Compound & Case & Theory & Remark & Result \\
\hline
NiAl(110), terrace coverage 1.1 Cl/nm² & etch step *NiCl + *Cl → NiCl2(g) (the Ni is an adatom, and takes Cl from the terrace), 0.92 nm^2 surface supercell & RPBE//r2SCAN+rVV10 & not checked against measurements; the open-shell product is less sure; the saddle may be that of another motion & overall barrier (largest rise from any state to a later one, desorption included) 1.81 eV \\
gas-phase reaction Zn(C2H5)2 + HCl → Zn(C2H5)Cl + C2H6 & - & r2SCAN-D4//ωB97X-D3(BJ) & - & reaction enthalpy at 298 K -173.6 kJ/mol \\
amorphous 4:1:1 indium-gallium-zinc oxide & Zn atom (bonded to 4 O; 2.31 Å from the defect) at interstitial H (charge -1; as a hydroxyl; nearest metals Zn at 2.3 Å, Ga at 2.5 Å, In at 2.5 Å, Zn at 2.7 Å and Ga at 2.8 Å) & HSE06 on r2SCAN geometries & such values missed their lab check; a learned potential made the glass; it may ionize in a larger cell; metals trap two of the electrons, and in HSE06 such forms are almost never as stable as charge +1 & quadrupole coupling C_Q of ⁶⁷Zn 21.8 MHz \\
Cl⁻ coordination to the [Ag(H2O)5]⁺ cation in water, giving neutral [AgCl(H2O)2] with loss of 3 H2O & - & DLPNO-CCSD(T)/CBS//B3LYP-D4 plus ωB97M-V/SMD solvation with no outer waters & the same calculation in ωB97M-V/SMD missed its lab check; the method's mean absolute error on like measurements is 9.5 log units; a structure keeps a stray imaginary mode & log10 of the binding constant at 25 °C 15.8 \\
aqueous Ga(OH)2(H2O)-PH2 + HF reaction (Ga–P cleavage, GaP cluster model) & 1 further explicit water, etchant at 1 mol/L, a path on which the metal first binds the new group & ωB97M-V/C-PCM//B3LYP-D4 & this method missed its lab check; includes the metal's uptake of water; the metal may hold too few waters & Gibbs energy of the reactant complex relative to the separated reactants (25 °C) -9.0 kJ/mol; Gibbs energy of the first transition state relative to the separated reactants (Ga-F forms and 2 H transfers, 25 °C) 21.7 kJ/mol; Gibbs energy of the first intermediate relative to the separated reactants (with the bond whole and a new group other than water on the metal, 25 °C) -35.0 kJ/mol; Gibbs energy of the second transition state relative to the separated reactants (3 H transfers, 25 °C) 37.5 kJ/mol; Gibbs energy of the second intermediate relative to the separated reactants (with the bond whole and a new group other than water on the metal, 25 °C) -3.3 kJ/mol; Gibbs energy of the product complex relative to the separated reactants (25 °C) -27.0 kJ/mol \\
SiClCH3 adsorbed on Ni-terminated δ-Ni2Si(100) (axes b < a < c) & - & RPBE//rev-vdW-DF2 & the same calculation in rev-vdW-DF2 missed its lab check; some starts fell apart, so it may be short-lived & formation energy (against CH4(g), SiH4(g), HCl(g) and H2(g)) -0.95 eV \\
CHCOH_ads on iridium (211) & - & detailed balance with unit sticking on RPBE//rev-vdW-DF2 & the same calculation in rev-vdW-DF2 missed its lab check on binding energies & log10 of the desorption rate constant in s⁻¹ (200 °C) -13.3; log10 of the desorption rate constant in s⁻¹ (300 °C) -7.7; log10 of the desorption rate constant in s⁻¹ (400 °C) -3.9 \\
one Mg atom on free-standing monolayer h-BN with a six-atom hole (one ring) whose 6 rim atoms each carry one H & where it lands & r2SCAN+rVV10 & - & Bader charge of Mg 0.08 e; Hirshfeld moment of Mg 0.00 μB; net spin moment 0 μB; shortest Mg-H distance 3.53 Å; shortest Mg-N distance 4.08 Å; shortest Mg-B distance 4.12 Å \\
anatase titanium dioxide & titanium-site copper (CuTi), charge -1, spin 1, about D2d symmetry, nucleus: Ti with 6 O at 1.87 to 1.98 Å, 3.74 Å from the atom with the most spin, mean of 4 alike & DFT-HSE06 & hardly checked against measurements for such a metal & isotropic ⁴⁷Ti hyperfine coupling a -1.81 MHz; axial ⁴⁷Ti hyperfine coupling b (A∥ = a + 2b) -0.46 MHz \\
aqueous conversion of [Hf(C3H6NO2)(OH)3(H2O)] (distorted octahedral, singlet, ligand bound by 1 amine N and 1 carboxyl O) to [Hf(C3H7NO2)(OH)4(H2O)] (octahedral, singlet, ligand bound by 1 carboxyl O, protonated at amine N) & balanced by liquid water; ligand, in any protonation state: L-alaninate & PBE0-D3(BJ)/SMD//B3LYP-D4 with no outer waters & not checked against measurements & standard Gibbs energy change at 25 °C 16.5 kJ/mol \\
wurtzite AlN with Be on 4.17% of the cation sites and Si on 4.17% of the cation sites & stress-free, one quasi-random Al44Be2Si2N48 cell & DFT (LDA) & the same calculation in r2SCAN+rVV10 missed its lab check & optical permittivity perpendicular to c 4.47; optical permittivity along c 4.69 \\
silicon & gallium-platinum pair (GaSi–PtSi), spin-polarized, total moment 1 μB at charge state 0 and 0 μB at charge state -1 & DD-r2SCAN & the spin is unsure; from an extrapolated curve; such barriers missed their lab check, and real ones can be far lower & classical capture barrier from the configuration-coordinate curves (electron capture at charge 0) 0.07 eV \\
an O vacancy holding one H in amorphous In-Ga-Zn oxide (In:Ga:Zn = 4:2:3) & charge -1, with H bonded to Ga at 1.56 Å, and 2.94 Å from the nearest O & DFT-r2SCAN & a learned potential made the glass; this method's wavenumbers just missed their lab check & highest harmonic wavenumber of H 1878 cm-1; Bader charge of H -0.40 e \\
P–O scission by OH⁻(aq) in PO(OH)2-OSi(OH)3 (PSG cluster model) & 3 additional explicit water molecules, 1 M etchant, direct pathway without adduct formation & ωB97M-V/C-PCM//B3LYP-D4 & this method missed its lab check & Gibbs energy of the reactant complex relative to the separated reactants (25 °C) -97.3 kJ/mol; Gibbs energy of the transition state relative to the separated reactants (P-O forms, P-O breaks and H transfer, 25 °C) 30.8 kJ/mol; Gibbs energy of the product complex relative to the separated reactants (25 °C) -96.2 kJ/mol \\
gas-phase dissociative ionization e⁻ + AlMe(O2CH) → Al(O2CH) + CH3⁺ + 2 e⁻ & - & r2SCAN-D4//ωB97X-D3(BJ) & not checked against measurements & thermochemical threshold energy at 0 K 12.16 eV \\
Si–O bond cleavage in SiF3-OSi(OSiH3)3 (a cluster model of SiO2) by HF2⁻ in aqueous solution & microsolvated by 3 extra waters, 1 mol/L etchant, associative route, not the most favorable path found & ωB97M-V/C-PCM//B3LYP-D4 & this method missed its lab check; rough, as a constrained structure stands in for a saddle & Gibbs energy barrier at 25 °C (largest rise from the reactants or any minimum reached first) 40.0 kJ/mol \\